{"compound": "Na2Sn2Bi", "space_group": "No. 65", "method": "r2SCAN+rVV10", "bulk modulus K [GPa]": 37}
{"compound": "tetragonal Pt3Al", "space_group": "No. 127", "method": "r²SCAN", "√⟨v_F²⟩ [10⁵ m/s]": 3.99, "plasma frequency ωp along a [eV]": 4.08, "unscreened plasma frequency along b [eV]": 4.08, "plasma frequency along the c axis [eV]": 3.36}
{"compound": "Ag2CuAsS4", "space_group": "I-4", "method": "HSE", "calculated band gap Eg [eV]": 1.6}
{"compound": "L21 Pd2ZrAl", "method": "r²SCAN", "formation energy per atom [eV/atom]": -0.8}
{"compound": "YAl3O6", "space_group": "No. 15", "method": "r²SCAN", "ρ [g/cm^3]": 4.14, "energy above the lowest-energy combination of other phases [meV atom⁻¹]": 42, "cohesive energy per atom [eV/atom]": 6.64}
{"compound": "Mg2Al2Se5", "space_group": "No. 164", "method": "r2SCAN+rVV10", "formation energy per atom [eV/atom]": -1.2}
{"compound": "GdSbTe3", "space_group": "No. 62", "method": "r2SCAN+rVV10", "calculated band gap Eg [eV]": 0.8}
{"compound": "Ti5Ru", "space_group": "C2/m", "system": "(10-1) surface", "method": "r²SCAN", "E_surf [J m⁻²]": 2.1}